Computed values

| Compound | Symmetry | Functional | Remark | Result |
|---|---|---|---|---|
| monoclinic Na$_2$PbNpBr$_8$ | P2/m | r2SCAN+rVV10 | - | net magnetization 0.00 Bohr magnetons per atom |
| Ba2SrPt7B2 | R-3m | r2SCAN meta-GGA | - | avg. Bader vol. (Ba) 22.4 Å3; avg. Bader vol. (Sr) 15.6 Å3; avg. Bader vol. (Pt) 20.6 Å3; avg. Bader vol. (B) 6.4 Å3 |
| LaZn2P2 | P-3m1 | r2SCAN meta-GGA | - | ⟨q$_{Bader}$⟩(La) 1.52 e; ⟨q$_{Bader}$⟩(Zn) 0.56 e; ⟨q$_{Bader}$⟩(P) -1.32 e |
| tetragonal Pr$_5$Ir$_4$Sn$_{10}$ | P4/mbm | r2SCAN meta-GGA | - | formation energy per atom -0.73 eV/atom |
| orthorhombic HfCu$_6$Zn$_5$ | Cmmm | r2SCAN meta-GGA | - | avg. Bader vol. (Hf) 13.5 Å3; avg. Bader vol. (Cu) 13.5 Å3; avg. Bader vol. (Zn) 12.8 Å3 |
| trigonal Zr$_2$PdZn$_6$ | P-3m1 | r2SCAN meta-GGA | metallic, and in good metals electrons carry most of the heat | bulk-to-shear modulus ratio 3.16; longitudinal speed of sound 4.63 km s⁻¹; shear wave velocity 2.18 km s⁻¹; mean acoustic wave velocity 2.46 km s⁻¹; Debye temp. 290 K; minimum lattice thermal conductivity κ$_{min}$ 0.79 W/mK |
| orthorhombic Ta$_6$Nb$_5$Au | Immm | r2SCAN meta-GGA | - | lightness (L*) 82; CIE a* 3; b* coordinate in CIELAB colour space 7; colour coordinate C* (CIELAB) 8 |
| orthorhombic K$_2$VCl$_6$ | Immm | r2SCAN+U+rVV10 | - | ⟨q$_{Bader}$⟩(K) 0.89 e; ⟨q$_{Bader}$⟩(V) 1.95 e; ⟨q$_{Bader}$⟩(Cl) -0.62 e |